DFT results

formula & space group & method & G$_{H}$ [GPa] & Young's modulus (Voigt–Reuss–Hill average) [GPa] & elastic modulus C$_{11}$ [GPa] & elastic modulus C$_{12}$ [GPa] & elastic modulus C$_{44}$ [GPa] & ν$_{VRH}$ \\
\hline
L12 Pd3Sn & Pm-3m & r²SCAN & 61.84 & 165.3 & 231.1 & 136.9 & 74.20 & 0.336 \\